With GAM, we obtain for CdB2PbO6 [R-3] an average electronic part of the relative permittivity of 4.218, a mean long-wavelength refractive index of 2.054 and a Δn (ne − no) of -0.257.
With HISS, we obtain for Ba2GaNbO6 [Fm-3m] (-3% biaxial strain in the (111) plane) a computed band gap of 5.6 eV.
With DFT (r2SCAN), we obtain for magnesium metagermanate ilmenite (+1.5% biaxial strain in the (10-10) plane) an energy difference ΔE with respect to the unstrained lattice of 4.775 meV atom⁻¹ and a half-trace of the in-plane stress tensor (compression negative) of 5.147 GPa.
With DFT (PBEsol), we obtain for TiZr [Pmma] (remark: doubtful) an average vF of 2.505 10⁵ m/s.
Calculations on GaAl2P3 [Imm2] (+1% biaxial strain in the (001) plane) with hybrid DFT (HSE06) yield a computed band gap of 2.2 eV.
With DFT (r2SCAN), we obtain for LaYSe3 [Fdd2] an average electron effective mass of 0.55 m0.
With DFT (r2SCAN), we obtain for IrN2 [P21/c] (+2.4% biaxial strain in the (010) plane, other dimensions held) (remark: without LO-TO splitting) a highest Γ-point phonon frequency of 818 cm-1.
Calculations on chlorine monofluoride [P21/c] (at 1.5 GPa) with r²SCAN+D3(BJ) (remark: without LO-TO splitting) yield a highest Γ-point phonon frequency of 688 cm-1.
Calculations on In2GaAlP4 [Pm] (-3% uniaxial strain along [010], other dimensions held) with DFT (r2SCAN) yield a frequency of the lowest Γ-point optical mode (negative values denote imaginary frequencies) of 52.90 cm-1.
With EAM (force field), we obtain for Au4Ni3 [I4/mmm] a volume of 14 A^3/atom.
Calculations on MnP-type nickel monosilicide with PBEsol+DMFT yield a maximum long-time d-shell magnetic moment in the paramagnetic phase of 0.018 Bohr magnetons, a max. instantaneous d moment of 0.973 Bohr magnetons and a mass enhancement m*/m of 1.106.
Calculations on La2Ni2Al [Immm] with SevenNet-l3i5 (machine-learned potential) yield a frequency of the lowest Γ-point optical mode (negative values denote imaginary frequencies) of 69.71 cm-1.
Calculations on Mg2ZnSi [Amm2] with DFT (PBEsol) yield an incompressibility of 59 GPa.
Calculations on Cd4SeTe3 [Cmmm] with PET-OMat-S (machine-learned potential) yield a formation energy per atom of -0.3 eV atom⁻¹.
With hybrid DFT (HSE06), we obtain for BAl3P3Sb [P3m1] a mean density of states in a window of roughly ±0.2 eV centred on EF of 0.112 states/eV per atom, a GH of 40.67 GPa, a polycrystalline Young's modulus (Hill) of 104.9 GPa, an elastic stiffness c11 of 125.1 GPa, an elastic stiffness c12 of 58.58 GPa and an elastic stiffness c13 of 44.67 GPa.
Calculations on rock-salt gallium antimonide with DFT (r2SCAN) yield a volume of 24 A^3/atom.